LaZn₅ in No. 191 was studied in PBEsol+SOC, where its calculated E_gap equals 0.00 eV.
InGaAs₂ in No. 156 was studied in MACE-MPA-0 (machine-learned potential), where its lowest zone-centre optic mode frequency (negative when imaginary) equals 38.59 1/cm.